{"formula": "the gas-phase dissociation BCl3 → BCl2 + Cl", "xc": "ωB97M-V//ωB97X-D3(BJ)", "remark": "not checked against measurements", "bond cleavage energy at 0 K [eV]": 5.17}
{"formula": "SiH₃(NH₂) → SiH₃ + NH₂ (gas phase)", "xc": "CCSD(T)//ωB97X-D3(BJ)", "remark": "not checked against measurements", "bond cleavage energy at 0 K [eV]": 4.33}
{"formula": "gas-phase dissociation InMe2(GeH3) → InMe2 + GeH3", "xc": "CCSD(T)//ωB97X-D3(BJ)", "remark": "not checked against measurements", "bond cleavage energy at 0 K [eV]": 2.65}
{"formula": "gas-phase dissociation SnCl3(acac) → SnCl2(acac) + Cl", "case": "acac: acetylacetonato", "xc": "B2GP-PLYP-D3(BJ)//ωB97X-D3(BJ)", "remark": "not checked against measurements", "bond cleavage energy at 0 K [eV]": 3.45}
{"formula": "the gas-phase dissociation GaMe2(nPr) → GaMe2 + nPr", "xc": "ωB97M-V//ωB97X-D3(BJ)", "remark": "not checked against measurements", "bond cleavage energy at 0 K [eV]": 3.05}
{"formula": "the gas-phase dissociation iPrCp → C5H4 (SMILES [C]1C=CC=C1) + iPr", "case": "parent molecule: isopropylcyclopentadienyl radical", "xc": "PBE0-D3(BJ)//ωB97X-D3(BJ)", "remark": "not checked against measurements", "bond cleavage energy at 0 K [eV]": 4.21}
{"formula": "gas-phase dissociation Cu(NEtMe) → Cu + NEtMe", "xc": "B2GP-PLYP-D3(BJ)//ωB97X-D3(BJ)", "remark": "not checked against measurements", "bond cleavage energy at 0 K [eV]": 1.96}
{"formula": "unimolecular decomposition of SnOBr₂(g) to SnOBr(g) and Br(g)", "xc": "r2SCAN-D4//ωB97X-D3(BJ)", "remark": "not checked against measurements", "bond cleavage energy at 0 K [eV]": 2.40}
{"formula": "PCl₂(SH) → PCl₂ + SH (gas phase)", "xc": "PBE0-D3(BJ)//ωB97X-D3(BJ)", "remark": "not checked against measurements", "bond cleavage energy at 0 K [eV]": 2.61}
{"formula": "dissociation of gaseous SO into S and O atoms", "xc": "PBE0-D3(BJ)//ωB97X-D3(BJ)", "remark": "not checked against measurements", "bond cleavage energy at 0 K [eV]": 5.41}
{"formula": "gas-phase dissociation Mo(iPrCp)2H → Mo(iPrCp)H + iPrCp", "xc": "ωB97M-V//ωB97X-D3(BJ)", "remark": "not checked against measurements; a ground state's spin is unsure", "bond cleavage energy at 0 K [eV]": 5.01}
{"formula": "unimolecular decomposition of WOBr₄(g) to WOBr₃(g) and Br(g)", "xc": "r2SCAN-D4//ωB97X-D3(BJ)", "remark": "not checked against measurements", "bond cleavage energy at 0 K [eV]": 2.36}
{"formula": "the gas-phase dissociation Si(CH2tBu)F3 → SiF3 + CH2tBu", "xc": "ωB97M-V//ωB97X-D3(BJ)", "remark": "not checked against measurements", "bond cleavage energy at 0 K [eV]": 4.32}
{"formula": "gas-phase dissociation InMe(OMe)2 → InMe(OMe) + OCH3", "xc": "PBE0-D3(BJ)//ωB97X-D3(BJ)", "remark": "not checked against measurements", "bond cleavage energy at 0 K [eV]": 2.85}
{"formula": "the gas-phase dissociation CoCl2(NCMe) → CoCl(NCMe) + Cl", "case": "NCMe: acetonitrile", "xc": "ωB97M-V//ωB97X-D3(BJ)", "remark": "not checked against measurements", "bond cleavage energy at 0 K [eV]": 3.47}
{"formula": "unimolecular decomposition of SiCl₂(C₂H₄)(g) to SiCl(C₂H₄)(g) and Cl(g)", "xc": "CCSD(T)//ωB97X-D3(BJ)", "remark": "not checked against measurements", "bond cleavage energy at 0 K [eV]": 4.59}